| Compound | Symmetry | Case | Method | Remark | Result | experimental value |
|---|---|---|---|---|---|---|
| monoclinic O2Sc | C2/m | -1.2% isotropic strain within the (001) plane | TASK | - | CBM effective mass 1.47 m₀ | - |
| AgSbS2 | Pma2 | - | rev-vdW-DF2 | - | formation energy per atom -0.25 eV atom⁻¹ | AgSbS2 (phase not stated): formation enthalpy -103 kJ/mol (298 K, EMF) |
| trigonal Al6AsNP4 | P3m1 | at p = 6 GPa | r²SCAN | - | median optical transition energy 5.564 eV | - |
| BiSb3SeTe5 | - | atomically thin sheet, in-plane uniaxial ε = +4%, ⊥ shortest lattice translation | r²SCAN | - | a-axis lattice constant 4.251 Å; cell length b 7.724 Å; average nearest-neighbour interatomic distance 2.917 Å; distance between the outermost atomic planes 7.444 Å; shortest center-to-vertex distance in the Te coordination polyhedron 2.909 Å; distance from tellurium to the furthest atom in its first coordination sphere 3.465 Å | - |
| hexagonal La2O3 | - | sheared by +1.2% between the [0001] and [1-100] axes | WC | doubtful | harmonic average of the effective mass of holes over crystal directions 1.570 m₀ | - |
| CrTe2 | Pnnm | +1% biaxial strain in the (001) plane | HSE06 | not the ground state | computed bandgap energy 0.00 eV | - |
| rhombohedral CoF6Sc | R-3 | - | r²SCAN | - | electron spin polarization in an energy window around EF -100 %; maximum site-projected spin moment 3.254 Bohr magnetons | - |
| cubic LiRhSnZr | F-43m | - | r²SCAN | - | compression modulus 134 GPa | - |
| tetragonal Sb2TaTi5 | P-4m2 | uniaxial strain ε = -1% along [001] | AM05 | doubtful: the average over energy may be far from the value at the Fermi level itself, and can even change the other way | mean density of states in a window of roughly ±0.2 eV centred on EF 1.565 states/eV per atom | - |
| cubic PbSe3Ti | Pm-3m | - | r²SCAN | - | volume per atom 24.9 Å³ per atom | - |
| Ba3TaSe6 | C2/m | - | TPSS | doubtful: it includes the strain energy of another functional's geometry | formation energy per atom -1.43 eV atom⁻¹ | - |
| rhombohedral As2Mg2O8Sr | R-3 | - | PBEsol | - | CBM effective mass 0.41 m₀ | - |
| orthorhombic Mg2Se2Sn3Te3 | Immm | +0.75% isotropic strain within the (001) plane | r²SCAN | - | volume per atom 28.4 Å³ per atom | - |
| tetragonal CoCu3Ti4 | I4mm | - | SevenNet-l3i5 (machine-learned potential) | - | G_Hill 42.12 GPa; modulus of elasticity (Hill average) 115.2 GPa; c11 225.6 GPa; c12 83.70 GPa; c13 123.7 GPa; c33 196.7 GPa | - |
| LaYO3 | P-6m2 | +1.6% biaxial strain in the (0001) plane, other dimensions held | RS-DDH | - | computed Eg^dir 4.436 eV | - |
| 1T-PtS2 | - | - | DD-PBE0 | - | computed Eg^dir 1.293 eV | - |